Calculations on the gas-phase ligand exchange TiH3I + BH3 → TiH4 + BH2I with collision-limit rate theory on ωB97M-V//ωB97X-D3(BJ) (remark: not checked against measurements; no saddle was found, and the real rate may be far lower; the pair may be trapped as a complex) yield an upper limit to log10 of the reaction efficiency k/k_coll at 100 °C (high-pressure limit) of -16.8, an upper limit to log10 of the reaction efficiency k/k_coll at 200 °C (high-pressure limit) of -13.3, an upper limit to log10 of the reaction efficiency k/k_coll at 300 °C (high-pressure limit) of -11.1 and an upper limit to log10 of the reaction efficiency k/k_coll at 400 °C (high-pressure limit) of -9.5. Calculations on the metathesis reaction ScHBr2 + SiH4 → ScH2Br + SiH3Br in the gas phase with collision-limit rate theory on ωB97M-V//ωB97X-D3(BJ) (remark: not checked against measurements; no saddle was found, and the real rate may be far lower) yield an upper limit to log10 of the reaction efficiency k/k_coll at 100 °C (high-pressure limit) of -18.9, an upper limit to log10 of the reaction efficiency k/k_coll at 200 °C (high-pressure limit) of -14.7, an upper limit to log10 of the reaction efficiency k/k_coll at 300 °C (high-pressure limit) of -12.0 and an upper limit to log10 of the reaction efficiency k/k_coll at 400 °C (high-pressure limit) of -10.1. Calculations on the homogeneous gas-phase protolytic reaction between ScBr3 and CH3SH producing Sc(CH3S)Br2 and HBr with collision-limit rate theory on ωB97M-V//ωB97X-D3(BJ) (remark: this method missed its lab check on rates; no saddle was found, and the real rate may be far lower) yield an upper limit to log10 of the reaction efficiency k/k_coll at 100 °C (high-pressure limit) of -10.8, an upper limit to log10 of the reaction efficiency k/k_coll at 200 °C (high-pressure limit) of -8.6, an upper limit to log10 of the reaction efficiency k/k_coll at 300 °C (high-pressure limit) of -7.2 and an upper limit to log10 of the reaction efficiency k/k_coll at 400 °C (high-pressure limit) of -6.2. With collision-limit rate theory on ωB97M-V//ωB97X-D3(BJ), we obtain for the gas-phase protolysis Al(OH)2F + H2O → Al(OH)3 + HF (remark: this method missed its lab check on rates; no saddle was found, and the real rate may be far lower) an upper limit to log10 of the reaction efficiency k/k_coll at 100 °C (high-pressure limit) of -7.2, an upper limit to log10 of the reaction efficiency k/k_coll at 200 °C (high-pressure limit) of -5.8, an upper limit to log10 of the reaction efficiency k/k_coll at 300 °C (high-pressure limit) of -4.9 and an upper limit to log10 of the reaction efficiency k/k_coll at 400 °C (high-pressure limit) of -4.3.